Simulation summary

formula  system  theory  remark  result
thermal ALD of TiAl on Al-terminated γ-TiAl(110) using TiCl<sub>4</sub> followed by Al(C<sub>2</sub>H<sub>5</sub>)<sub>3</sub>  doses: 10 Pa for 2 s then 100 Pa for 10 s, with 5 s purges  a mean-field microkinetic model on optB88-vdW//rev-vdW-DF2 (worse than guessing on published processes)  this model missed its lab check; saturation is unsure, as dense layers rebuild the surface; the cycles deposit an excess of the co-reactant's metal, with solid C favoured; the amount may depend on the film's assumed reach; the co-reactant alone keeps depositing its own metal  net Al growth per cycle (400 °C) 9.2 atoms/nm²; net Ti growth per cycle (400 °C) 0.00 atoms/nm²
thermal ALD of RuAl on Al-terminated RuAl(100) from Ru(chd)(CO)3, then Al(N(CH3)2)3, then H2  doses: 10 Pa for 2 s then 100 Pa for 10 s then 100 Pa for 10 s, with 5 s purges, chd: 1,3-cyclohexadiene  a mean-field microkinetic model on optB88-vdW//rev-vdW-DF2 (worse than guessing on published processes)  this model missed its lab check; growth from the precursor alone may be false; the model has no sink for the precursor's carbon, so any that stays limits growth; the cycles deposit an excess of the co-reactant's metal, off the film's composition, with solid C favoured; the co-reactant alone keeps depositing its own metal  net Al growth per cycle (400 °C) 410 atoms/nm²; net Ru growth per cycle (400 °C) 0.33 atoms/nm²